zircon-type O8PbThV2 (I-4m2, #119) by DFT (r2SCAN) -> net magnetic moment μ 0.00 Bohr magnetons per atom
Li2HgSiSe4 (Pmn21) by r²SCAN+rVV10 -> shear modulus G 15 GPa, E 39 GPa
triclinic RbSbSe2 (P-1, #2) by r²SCAN+rVV10 -> mean atomic volume 32.6 Å³ per atom
tetragonal CuLaOSe (P4/nmm, #129), neutral La vacancy (VLa) by DFT (r2SCAN) -> M_tot(with vacancy) − M_tot(pristine) 0.00 μ_B
AuBi (Pmma) by r²SCAN+rVV10 -> mean atomic volume 24.6 Å³ per atom
hexagonal Fe5Th (11-21) (P6/mmm, #191) by DFT (r2SCAN) -> E_vac − E_F 3.73 eV
Tb2Ni2Sn (P4/mbm) by DFT (r2SCAN) -> ΔE_f -0.59 eV atom⁻¹
tetragonal Be16SnTe32Zn15 (I-4m2, #119) by hybrid DFT (HSE06) -> calculated electronic band gap 1.58 eV
tetragonal GeZr2 (312) (I4/mcm, #140) by DFT (LDA) -> E_vac − E_F 3.96 eV
post-perovskite CaO3Rh by DFT (PBEsol) -> ΔE_f -1.79 eV atom⁻¹
sulvanite-type Cu3Te4V by r²SCAN+rVV10 -> lowest zone-center optical phonon frequency 64 cm⁻¹, ω_max(Γ) with LO–TO splitting 295 cm⁻¹
trigonal Ba5Cr5O14 (01-11) (P-3m1, #164) by DFT (r2SCAN) -> surface energy 0.87 J/m^2